Simulation summary

At the transition-state theory on rev-vdW-DF2//r2SCAN+rVV10 (no better than guessing on published processes) level, the initial uptake of MoCl5 after the inhibitor butyl(dimethylamino)dimethylsilane (100 Pa; a full layer wherever it stays) on bare Mo(110) versus amorphous Si3N4 with 4.3 NH2 and 4.3 NH per nm² (precursor at 10 Pa) (remark: this method missed its lab check on sticking probabilities; first steps on ideal surfaces, not a film's selectivity; one patch of a glass that a learned potential made; the limits are for a further step that takes 1 s or no time; the slab has a lower form; this approach missed its lab check on selectivity; uptake on Mo(110) is rough; uptake on Si3N4 may be too high) shows a lower limit of log10 r_uptake(Mo(110)) − log10 r_uptake(Si3N4) at 550 °C of 0.4 and an upper bound of log_10(r_Mo(110)/r_Si3N4), r = uptake rate, at 550 °C of 1.4.
According to ωB97X-D3(BJ), gaseous Sb(OMe)3⁻ (doublet, anion of: trimethoxoantimony) has a Hirshfeld charge q(Sb) of 0.24 e, a lowest Hirshfeld charge on a single methoxo ligand of -0.46 e, a most positive Hirshfeld fragment charge of a methoxo (OCH₃) ligand of -0.33 e, a Hirshfeld spin density on Sb of 0.75, a minimum spin population on one MeO ligand (Hirshfeld) of 0.06 and a max Hirshfeld ρ_spin(OMe) over individual ligands of 0.10.
According to optB88-vdW//rev-vdW-DF2, cleavage of hydrogen from surface-bound CH2NCH2, with CH2NCH and H both staying adsorbed, on tetragonal MoSi2(112) terminated by silicon (remark: not checked against measurements) has a ΔE_rxn (species adsorbed separately) of 0.28 eV.
According to HSE06 on r2SCAN geometries, an extra sodium atom in amorphous SiOₓ where x = 1.75 (Fermi level in the centre of the gap) (remark: not checked against measurements; the glass is a bond-switching model) has a charge state with the lowest formation energy of 1 e.
According to r2SCAN+rVV10, a short-circuited Ru(0001)/Hf0.5Zr0.5O2(111)/Ru(0001) capacitor with a polar Pca2_1 film (6 cation planes thick, ordered alloy, hcp Ru strained to fit the film, abrupt single-domain model, polarization counted from cubic fluorite, with 1/4 O removed for each outermost cation at its top interface, polarized away from the top interface, planes counted from the interface that the polarization points away from) (remark: not checked against measurements) has an average Bader charge of the cations in cation plane 1 of 2.50 e, an average Bader charge of the cations in cation plane 2 of 2.67 e, an average Bader charge of the cations in cation plane 3 of 2.67 e, an average Bader charge of the cations in cation plane 4 of 2.67 e, an average Bader charge of the cations in cation plane 5 of 2.67 e and an average Bader charge of the cations in cation plane 6 of 2.51 e.
At the optB88-vdW//r2SCAN+rVV10 level, a full inhibitor layer of aniline (bound by aniline → C6H6N* + ½ H2) on clean TiN(100) surface (1.78 nm² periodic slab, molecular surface concentration 4.5 nm⁻²) (remark: r2SCAN+rVV10 missed its lab check on layers' densities and losses; its electronic state is in doubt) shows a mean reaction energy per molecule of -1.23 eV and a reaction energy of putting back the most weakly held molecule of -1.26 eV.
According to PBE0-D3(BJ)//ωB97X-D3(BJ), the gas-phase dissociative ionization e⁻ + pyrazole → C3H3N2⁺ (SMILES C1=C[N]N=C1) + H + 2 e⁻ has a 0 K thermochemical threshold energy of 14.01 eV.
At the PBEsol level, amorphous Cu50Si50 (melt-quenched) (remark: a learned potential made the glass) shows a d_min(Cu–Cu) of 2.36 Å, a Cu–Si distance of closest approach of 2.25 Å and a d_min(Si–Si) of 2.29 Å.
According to B3LYP-D4/C-PCM, the second intermediate in the aqueous cleavage of the Si-Si bond of SiH(SiH3)(OH)-SiH3 (a cluster model of silicon) by OH⁻ (3 further explicit waters, etchant at 1 mol/L, associative path; at this point: with the bond broken and a new group on the center) has a Si–Si distance to the leaving group of 4.172 Å.
According to a mean-field microkinetic model on rev-vdW-DF2 (worse than guessing on published processes), Co thermal ALD on Co(0001) with Co(CO)3(NO) as the precursor and CH3OH as the co-reactant (doses: 10 Pa for 2 s then 100 Pa for 10 s, with 5 s purges) (remark: this model missed its lab check; may miss an oxide, with no Hubbard U; the model has no sink for the precursor's carbon, so any that stays limits growth; no growth of Co, with solid CoN (which is unstable to its elements at 300 °C, and so stands for an impure film) favoured; that may be false, as this functional puts deposition too far uphill) has a net Co growth per cycle at 100 °C of 0.00 atoms/nm².
At the B3LYP-D4/C-PCM level, the first transition state for Si-O bond breaking in aqueous etching of SiO2 (cluster model Si(OH)3-OSi(OH)3, H2O attack assisted by NH3) (3 further explicit waters, etchant at 1 mol/L, associative path; at this point: Si-O forms and H transfer) shows a length of the Si–O bond to the leaving group of 1.643 Å, an imaginary frequency (absolute value) of 398 cm⁻¹, a length of the forming Si–O bond of 2.072 Å and an angle θ between the incipient bond and the bond to the leaving group (LG) of 83 deg.
According to r2SCAN+rVV10, the band of the Hf-O stretch of OH bonded to Hf (mixed with the bend of OH bonded to Hf; the 2nd highest in wavenumber of 3 such; one mode per cell) at the reacting site before the step Hf-O-H* + HfCl4 → Hf-O-HfCl3* + HCl (earlier: HfCl4 binds at O-H and loses Cl as HCl, then H2O replaces the grafted group's Cl with OH, releasing HCl (three times)) on α-cristobalite SiO2(101) surface with 4.9 single silanol groups per nm² (cell covering 1.6 square nanometres) (remark: less sure, as it couples to atoms that were held) has a relative contribution of the named vibration to the band of 41 %.
At the harmonic transition-state theory on r2SCAN+rVV10//rev-vdW-DF2 level, the reaction CH3CH* + O* → CH2CH* + OH* on Rh(211) (remark: the same calculation in rev-vdW-DF2 missed its lab check on barriers; the slab's lower magnetic state isn't used) shows a log10 of the site-normalized forward rate constant in s⁻¹ at unit coverages, 200 °C of 3.6, a log10 of the site-normalized forward rate constant in s⁻¹ at unit coverages, 300 °C of 5.1, a log10 of the site-normalized forward rate constant in s⁻¹ at unit coverages, 400 °C of 6.1 and a log10 of the reverse rate constant in s⁻¹ at 300 °C, per site at unit coverages of 1.6.
At the r2SCAN + harmonic transition-state theory level, interstitial O (O_i) diffusion in Hf [P63/mmc, #194] (along the fastest axis, almost isotropic, H2O and H2 partial pressures of 1 bar each, dilute-solution approximation, compound formation neglected) (remark: this method missed its lab check on diffusivities; beyond the dilute limit, so only a formal value) shows a base-10 logarithm of the permeability in atoms per meter per second at 100 °C of 40.2, a base-10 logarithm of the permeability in atoms per meter per second at 400 °C of 31.4 and a base-10 logarithm of the permeability in atoms per meter per second at 800 °C of 27.5.
At the r2SCAN+rVV10 level, Zn-doped polar orthorhombic Hf0.5Zr0.5O2 (Pca2₁) with Zn on 3.12% of cation sites and charge-compensating vacancies on 1.56% of O sites (one Zr16Hf15ZnO63 quasi-random supercell as a single-domain (001) film, equibiaxial strain of 0%, Voigt axes set with 1 on the long axis and 3 on the polarization vector counted from the fluorite structure) (remark: not checked against measurements) shows an elastic modulus C44 of 85 GPa, an elastic modulus C55 of 84 GPa and an elastic modulus C66 of 121 GPa.
At the r2SCAN+rVV10 level, one Ga atom on free-standing pristine monolayer GaS (at the transition state for passing through) shows a structural deformation energy of the sheet of 2.94 eV.
At the RPBE//rev-vdW-DF2 level, SiH3OH* on W(110) (remark: the same calculation in rev-vdW-DF2 missed its lab check; some starts fell apart, so it may be short-lived) shows a ΔE_ads (negative for stable adsorption) of -2.19 eV and an E_form (ref. H2O(g), SiH4(g), H2(g)) of -2.70 eV.
At the PBE0-D3(BJ)//ωB97X-D3(BJ) level, the gas-phase electron-impact dissociative ionization e + CHClI2 → CHI2⁺ + Cl + 2e shows a 0 K thermochemical threshold energy of 10.87 eV.
According to rev-vdW-DF2, a single Al adatom on monolayer WSe2 (unreacted with the surface) (remark: the same calculation in r2SCAN+rVV10 missed its lab check) has a binding energy relative to the free atom (positive = bound) of 1.07 eV.
At the LDA level, w-Al0.67Sc0.33N:B with B at 8.33% of cation sites ((0001) film, ε_xx = ε_yy = -2%, single SQS cell (Al28Sc16B4N48)) (remark: the same calculation in r2SCAN+rVV10 missed its lab check) shows a thickness-mode electromechanical coupling coefficient kt² of 7.6 %.
According to rev-vdW-DF2//PBE0-D3(BJ), the gas-phase reaction SiF4 → SiF3 + F has a reaction enthalpy at 298 K of 673.9 kJ/mol.
At the B2GP-PLYP-D3(BJ)//ωB97X-D3(BJ) level, the gas-phase dissociative ionization e⁻ + IrCp(chd) → Ir(chd) + Cp⁺ + 2 e⁻ (chd: 1,3-cyclohexadiene) (remark: not checked against measurements) shows a 0 K thermochemical threshold energy of 13.89 eV.
According to ωB97M-V/SMD//B3LYP-D4 with no outer waters and a literature proton hydration energy, the formation of [NbOCl2(OH)3]²⁻(aq) and H⁺(aq) from [NbOCl2(OH)2(H2O)]⁻(aq) (remark: this method missed its lab check; the method's mean absolute error on like measurements is 4.1 log units) has a dissociation constant (pKa, 25 °C) of 5.0 and a standard Gibbs free energy change for the reaction at 25 °C of 28.3 kJ/mol.
According to ωB97M(2)//PBE0-D3(BJ), the gas-phase reaction Nb(NMe2)5 + H2O → Nb(NMe2)4(OH) + HNMe2 (remark: not checked against measurements) has a reaction enthalpy at 298 K of -42.4 kJ/mol.
At the r2SCAN on r2SCAN+rVV10 geometries level, the reaction Si-OH + HCl → Si-Cl + H2O of one molecule with one Si-OH bond in OH-containing amorphous SiO2 (OH/Si molar ratio 1/6, cell composition Si36O75H6) (at a representative 1.62 Å Si–O bond, with the attacked Si coordinated by 4 O, and the leaving O by 1 H and 1 Si at 114° to that bond) (remark: barely checked against measurements; the glass is a bond-switching model; probably about 0.2 eV too low, to judge by coupled cluster on molecules; the highest of 2 saddles) shows a relative TS energy ΔE_TS (w.r.t. the gas-phase reactant and guest-free glass) of 1.17 eV and an energy barrier relative to the most stable pre-reaction complex at the bond of 1.42 eV.
At the r2SCAN-D4//ωB97X-D3(BJ) level, the gas-phase electron-impact dissociative ionization e + CHI2 → CHI⁺ + I + 2e (remark: not checked against measurements) shows a 0 K thermochemical threshold energy of 11.14 eV.
At the PBEsol level, Sr-doped polar orthorhombic HfO2 (Pca2₁) with Sr on 6.25% of cation sites and charge-compensating vacancies on 3.12% of O sites (one Hf30Sr2O62 quasi-random supercell as a single-domain (001) film, equibiaxial strain of -2%, Voigt axes set with 1 on the long axis and 3 on the polarization vector counted from the fluorite structure) (remark: not checked against measurements) shows an elastic modulus C11 of 399 GPa, an elastic modulus C22 of 340 GPa, an elastic modulus C33 of 376 GPa, an elastic modulus C23 of 132 GPa, an elastic modulus C13 of 135 GPa and an elastic modulus C12 of 173 GPa.
At the r2SCAN level, Sc on Si's site next to interstitial C in 4H-SiC [P63mc] (4H polytype, charge -1, Cs symmetry, atom: the defect's C, with 1 C, 1 Si and 1 Sc as neighbours) shows a largest wavenumber from the one-atom partial Hessian (rest of the lattice frozen) of 1232 cm⁻¹, an Einstein wavenumber along the intermediate principal axis (all other atoms fixed) of 666 cm⁻¹ and a single-atom vibrational frequency in the softest direction with all other atoms frozen of 448 cm⁻¹.
At the PBEsol with a finer k-mesh on r2SCAN+rVV10 geometries level, a polar orthorhombic Hf0.5Zr0.5O2(111) thin film (space group Pca2_1) with platinum (111) top and bottom electrodes shorted together (monodomain ordered-alloy ferroelectric 6 cation layers thick, fcc Pt constrained to its in-plane lattice, abrupt interfaces, polarization with respect to Fm-3m fluorite) (remark: the same calculation in r2SCAN+rVV10 missed its lab check; an electrode reconstructed; includes any change in the interface's bonding) shows an n-type Schottky barrier for P away from the electrode relative to P toward it of -0.02 eV.
According to LAK on r2SCAN geometries, an O atom (bonded to 1 In and 2 Ga; 3.32 Å from the defect) at interstitial H (charge -1; as H on metal; nearest metals Ga at 1.6 Å, Zn at 2.0 Å, Ga at 2.6 Å, Ga at 2.9 Å and Ga at 3.0 Å) in amorphous 1:3:2 indium-gallium-zinc oxide (remark: such values missed their lab check; a learned potential made the glass; usually not the lowest form at this charge) has a ¹⁷O quadrupolar coupling constant C_Q of 4.66 MHz.
At the rev-vdW-DF2 level, the elementary step AlCl3I* → AlCl2I* + Cl* on the Al-terminated (110) surface of γ-TiAl (remark: this method missed its lab check; only an estimate, as no saddle converged) shows an intrinsic activation energy of the surface step, from the adsorbed reactant of 0.63 eV.
According to HSE06-D3(BJ)//r2SCAN+rVV10, the reaction La* + F* + Hhfac(g) → La(hfac)* + HF(g) at a top La atom (originally bonded to 9 F) on LaF3 (0001) (simulation cell with a 1.33 nm² cross-section parallel to the surface) (remark: not checked against measurements) has a reaction energy of ligand uptake of -0.38 eV.